Calculated properties

crystal; space group; system; theory; remark; displacement threshold Td for residual damage of any type [eV]; Ed (Frenkel defect, not necessarily of the primary knock-on atom) [eV]
AlSb; F4̄3m; aluminum recoil atom, T = 0 K, N = 144 atoms, CN = 4 (Sb), PKA direction [0.34 0.92 -1], 49° off the PKA→Sb bond vector, impact parameter b = 1.1 Å to Al 4.2 Å ahead; r2SCAN molecular dynamics; not checked against measurements; 7.24; 7.24
MoS₂; -; sulfur recoil atom, 2H, 3-fold Mo-coordinated PKA, 150 atoms, T = 0 K, r2SCAN+rVV10 lattice constants, PKA direction [0.8 -1 0.2 -0.14] at 60° to a bond, impact parameter 1.4 Å on the S atom 2.8 Å ahead; r2SCAN molecular dynamics; not checked against measurements; 12.5; 12.5